Computed values

[r²SCAN on r²SCAN+rVV10 geometries] α-cristobalite SiO2(101) with 4.9 single silanols per nm², adsorbed product of the step O-SiMe2(NMe2)* + H → O-SiMe2* + HNMe2 (earlier: SiMe2(NMe2)2 binds at O-H and loses NMe2 as HNMe2), coverage 0.61 per nm² (remark: the product may have lower forms): ΔVL on adsorption with respect to the adsorbate-free substrate = -0.38 eV